DFT results

Crystal, Symmetry, System, Method, Remark, Result
Sc2MgO, R-3m, interstitial C, r²SCAN, "with one O atom pushed out of its site, with the framework broken", binding energy of one added C atom 1.48 eV
Hf4TiN5, R-3m, interstitial C, r²SCAN, with one N atom pushed out of its site, binding energy of one added C atom -4.14 eV; volume that one added C atom takes up 13.0 Å³
ZrTi5N4, C2/m, interstitial C, revTPSS, -, binding energy of one added C atom 2.20 eV; volume that one added C atom takes up 2.6 Å³; change of the cell's net moment with one C atom added 0.00 μB
TiTaSi, Fddd, interstitial C, r²SCAN, -, binding energy of one added C atom -1.18 eV; volume that one added C atom takes up 5.3 Å³; change of the cell's net moment with one C atom added 0.00 μB
Co8Ni3, "C2/m, monoclinic", C(i), r²SCAN, -, binding energy of one added C atom -1.22 eV; volume that one added C atom takes up 6.7 Å³; change of the cell's net moment with one C atom added -1.48 μB
Zr7N8, P-1, interstitial C, r²SCAN, -, binding energy of one added C atom -3.37 eV; volume that one added C atom takes up 7.3 Å³; change of the cell's net moment with one C atom added 0.00 μB
Co14Al, P42/mnm, interstitial C, r²SCAN, -, binding energy of one added C atom -1.54 eV; volume that one added C atom takes up 5.8 Å³; change of the cell's net moment with one C atom added -1.74 μB
FeGa, "R-3m, rhombohedral", C(i), r²SCAN, -, binding energy of one added C atom -2.54 eV; volume that one added C atom takes up 8.6 Å³; change of the cell's net moment with one C atom added -0.02 μB
Ni2Si2Zr, "I4/mmm, tetragonal", C(i), r²SCAN, -, binding energy of one added C atom -2.63 eV; volume that one added C atom takes up 6.8 Å³; change of the cell's net moment with one C atom added 0.00 μB
Hf3N, R-3c, interstitial C, r²SCAN, -, binding energy of one added C atom 1.53 eV; volume that one added C atom takes up 3.0 Å³; change of the cell's net moment with one C atom added 0.00 μB
Ge5Ir2, "C2/c, monoclinic", C(i), r²SCAN, with the framework broken, binding energy of one added C atom -2.82 eV
alpha-strontium pyrovanadate, "P-1, triclinic", C(i), r²SCAN, -, binding energy of one added C atom -3.61 eV; volume that one added C atom takes up 7.7 Å³; change of the cell's net moment with one C atom added 2 μB
C3Ta2Zr2, "C2/m, monoclinic", C(i), r²SCAN, -, binding energy of one added C atom 0.74 eV; volume that one added C atom takes up -0.6 Å³; change of the cell's net moment with one C atom added 0.00 μB
Sc4SeS3, Cmmm, interstitial C, r²SCAN, -, binding energy of one added C atom -2.86 eV; volume that one added C atom takes up 15.6 Å³; change of the cell's net moment with one C atom added 0.00 μB
Pd4W, "R-3m, rhombohedral", C(i), r²SCAN, -, binding energy of one added C atom -0.49 eV; volume that one added C atom takes up 7.8 Å³; change of the cell's net moment with one C atom added 0.00 μB
N6Sc5Ti, "C2/m, monoclinic", C(i), r²SCAN, -, binding energy of one added C atom -4.23 eV; volume that one added C atom takes up 12.3 Å³; change of the cell's net moment with one C atom added 0.00 μB
SbSc3Te3, "I4132, cubic", C(i), r2SCAN+rVV10, -, binding energy of one added C atom -3.07 eV; volume that one added C atom takes up 8.5 Å³; change of the cell's net moment with one C atom added 0.00 μB
Co7Mn, "Fm-3m, cubic", C(i), r²SCAN, -, binding energy of one added C atom -1.05 eV; volume that one added C atom takes up 5.9 Å³; change of the cell's net moment with one C atom added -1.79 μB
La18Ni12O41, "Cm, monoclinic", C(i), r2SCAN+U, may include the filling of a band, binding energy of one added C atom -1.54 eV
AlNY3, "Pm-3m, cubic", C(i), r²SCAN, -, binding energy of one added C atom -0.31 eV; volume that one added C atom takes up 4.5 Å³; change of the cell's net moment with one C atom added 0.00 μB
N6W5, "P63/mcm, hexagonal", C(i), r²SCAN, with one N atom pushed out of its site, binding energy of one added C atom -2.71 eV; volume that one added C atom takes up 10.0 Å³
Zr2TiN, Immm, interstitial C, r²SCAN, -, binding energy of one added C atom 1.82 eV; volume that one added C atom takes up 3.6 Å³; change of the cell's net moment with one C atom added 0.00 μB
CGaHf3, "Cmcm, orthorhombic", C(i), r²SCAN, -, binding energy of one added C atom -0.19 eV; volume that one added C atom takes up 6.3 Å³; change of the cell's net moment with one C atom added 0.00 μB
HfZr5C6, C2/m, interstitial C, r²SCAN, -, binding energy of one added C atom -3.29 eV; volume that one added C atom takes up 11.6 Å³; change of the cell's net moment with one C atom added 0.00 μB